MACE-MPA-0 (machine-learned potential) predicts that In3Al2BP6 (space group P3m1) has a bulk modulus of 79 GPa.